Simulation summary

PBEsol+SOC gives UCoAl4 (space group P-62m, No. 189) (+3% uniaxial deformation along [0001]) (remark: doubtful) a net moment of 0.19 μB per atom. r²SCAN gives ordered Cd0.25Mg0.75S0.625Te0.375 (space group P3m1, No. 156) ((0001)-plane biaxial strain: -0.5%) a hole mass (harmonic mean over directions) of 0.381 m_e, an energy relative to the unstrained cell of 0.422 meV/atom and a mean in-plane stress, positive in tension of -0.442 GPa. SevenNet-l3i5 (machine-learned potential) predicts that AlHf2NbO8 (space group I-4m2, No. 119) ((001)-plane biaxial strain: -2.4%) has a volume of 12.0 Å³ per atom. PBEsol gives Ce2MnIr4As3 (space group P-4m2) (remark: not the ground state) a transverse speed of sound in a polycrystal of 2.363 km/s and an elastic Debye temperature of 304.6 K. rev-vdW-DF2 predicts that Hf3TeS5 (space group P31m, No. 157) has a mean electron mass of 0.53 electron masses. r²SCAN predicts that Pd4CuAgSn2 (space group P4/nmm, No. 129) (at 16 gigapascals) has a volume of 14.8 Å³ per atom. r²SCAN gives CdCu4S5 (space group I-4, No. 82) an energy of formation of -0.35 eV per atom. PET-MAD-S 1.6 (machine-learned potential) gives Li2ZnTi3O8 (space group P2_13, No. 198) a volume of 10.4 Å³ per atom.